DFT results

When a single Ni-for-Al substitution 2.5 Å under the mixed Al–Sc termination of Al3Sc(111) is calculated with r2SCAN+rVV10 on rescaled rev-vdW-DF2 geometries (remark: the same calculation in rev-vdW-DF2 missed its lab check on pure metals), the E_f(Ni_Al) referenced to solid Al and FM bulk Ni is 0.34 eV and the E_seg (vs. equivalent site 4.9 Å deep, negative when this site is preferred) is 0.19 eV.
We ran RPBE on rescaled rev-vdW-DF2 geometries on substitutional B at the Co site 2.1 Å below the Al/Co-terminated CoAl(110) surface (B relaxes off the site) (remark: the same calculation in rev-vdW-DF2 missed its lab check on pure metals) and found that its substitution energy ΔE_sub (B source: BH3 gas minus 3/2 H2, Co sink: bulk ferromagnetic Co) is 0.96 eV.